DFT results

1. orthorhombic CaMnO<sub>3</sub>, (100) face, 5.4-Å-thick slab: DFT-PBE (remark: not the ground state) surface energy 0.82 J/m²
2. fluorite-type LuH<sub>2</sub> (No. 225), (111) face, 8.7-Å-thick slab: PBE+D3 (remark: doubtful: it includes the strain energy of another functional's geometry) surface energy 1.23 J/m²
3. ordered Zr<sub>0.5</sub>Ti<sub>0.5</sub>S<sub>2</sub> (No. 11), (010) face, 7.3-Å-thick slab: DFT-PBE (remark: doubtful: it includes the strain energy of another functional's geometry) surface energy 0.52 J/m²
4. CaCO (No. 107), (100) face, 7.2-Å-thick slab: DFT-PBE (remark: doubtful: it includes the strain energy of another functional's geometry) surface energy 0.43 J/m²
5. chalcopyrite AgAlTe<sub>2</sub>, (110) face, 11.0-Å-thick slab: PET-MAD-S 1.6+D3(BJ) (machine-learned potential) surface energy 0.46 J/m²
6. K4HfCS6 (Imm2), (010) surface, 5.7 Å film: DFT-r2SCAN surface energy 0.28 J/m²
7. Si3As3N (P63/m), (0001) surface, 5.7 Å film: PET-MAD-S 1.6 (machine-learned potential) surface energy 0.36 J/m²
8. TiO2-II (Pbcn), (001) surface, 7.4 Å film: MACE-MPA-0 (machine-learned potential) surface energy 0.94 J/m² [experiment: TiO2 (rutile, P42/mnm): mean surface energy 2.2 J/m² (surface enthalpy)]
9. AuCu3-type MgPd<sub>3</sub>, (111) face, 9.0-Å-thick slab: WC (remark: doubtful: it includes the strain energy of another functional's geometry) surface energy 1.44 J/m²
10. PdAuSn<sub>8</sub> (No. 21), (010) face, 5.8-Å-thick slab: DFT-PBEsol surface energy 0.39 J/m²
11. Ta (No. 229), (111) face, 16.3-Å-thick slab: DFT-PBE surface energy 2.74 J/m² [experiment: Ta (Im-3m): mean surface energy 2.5 J/m² (at the melting point)]
12. beta-Ga<sub>2</sub>O<sub>3</sub>, (100) face, 17.9-Å-thick slab: DFT-PBE (remark: doubtful: it includes the strain energy of another functional's geometry) surface energy 0.48 J/m²
13. CuS<sub>2</sub> (No. 205), (001) face, 5.7-Å-thick slab: DFT-PBE (remark: doubtful: it includes the strain energy of another functional's geometry) surface energy 0.11 J/m²
14. Zr<sub>5</sub>CN<sub>4</sub> (No. 12), (100) face, 9.3-Å-thick slab: WC (remark: doubtful: it includes the strain energy of another functional's geometry) surface energy 3.00 J/m²
15. NbMoAs4 (C2/m), (100) surface, 12.6 Å film: DFT-PBE surface energy 0.20 J/m²
16. Sn<sub>3</sub>SeTe<sub>2</sub> (No. 164), (10-10) face, 3.8-Å-thick slab: MACE-MPA-0 (machine-learned potential) surface energy 0.33 J/m²
17. rh-In<sub>2</sub>O<sub>3</sub>, (0001) face, 4.9-Å-thick slab: rVV10 (remark: doubtful: it includes the strain energy of another functional's geometry) surface energy 1.44 J/m²
18. Fe<sub>4</sub>Ni (No. 69), (010) face, 5.9-Å-thick slab: PET-OMat-S (machine-learned potential) surface energy 2.38 J/m²
19. CoNiB<sub>2</sub> (No. 38), (010) face, 4.3-Å-thick slab: DFT-PBEsol surface energy 3.25 J/m²
20. InTaS<sub>2</sub>Se<sub>2</sub> (No. 14), (001) face, 9.5-Å-thick slab: PET-OMAD-S (machine-learned potential) surface energy 0.15 J/m²
21. CoNiCu (No. 44), (010) face, 8.8-Å-thick slab: revPBE (remark: doubtful: it includes the strain energy of another functional's geometry) surface energy 1.83 J/m²
22. Ta2MoCo (Fm-3m), (110) surface, 6.7 Å film: EAM (force field) surface energy 2.04 J/m²
23. NaMgAs (No. 129), (001) face, 7.2-Å-thick slab: DFT-PBEsol (remark: doubtful: it includes the strain energy of another functional's geometry) surface energy 0.29 J/m²
24. NaBiS<sub>2</sub> (No. 166), (11-20) face, 16.3-Å-thick slab: revPBE+D3(BJ) (remark: doubtful: it includes the strain energy of another functional's geometry) surface energy 0.82 J/m²
25. ordered Zr<sub>0.5</sub>Ti<sub>0.5</sub>O<sub>2</sub> (No. 51), (100) face, 7.8-Å-thick slab: DFT-r2SCAN surface energy 0.86 J/m²
26. tetragonal Pt<sub>2</sub>Si, (100) face, 9.9-Å-thick slab: WC (remark: doubtful: it includes the strain energy of another functional's geometry) surface energy 1.92 J/m²
27. Al<sub>3</sub>Co (No. 221), (111) face, 8.6-Å-thick slab: DFT-PBE (remark: doubtful: it includes the strain energy of another functional's geometry) surface energy 0.72 J/m²
28. w-BN, (10-10) face, 6.6-Å-thick slab: DFT-PBE surface energy -0.62 J/m²
29. RbTiPBr<sub>2</sub> (No. 187), (11-20) face, 8.4-Å-thick slab: DFT-PBE (remark: doubtful: it includes the strain energy of another functional's geometry) surface energy -0.16 J/m²
30. SnPbGe<sub>2</sub> (No. 160), (11-20) face, 6.7-Å-thick slab: DFT-PBE surface energy 0.54 J/m²
31. ordered Hf<sub>0.5</sub>Ti<sub>0.5</sub>Si (No. 26), (010) face, 15.4-Å-thick slab: DFT (LDA) (remark: doubtful: it includes the strain energy of another functional's geometry) surface energy 2.77 J/m²
32. TiSiO<sub>4</sub> (No. 65), (010) face, 12.7-Å-thick slab: DFT-PBE surface energy 0.83 J/m²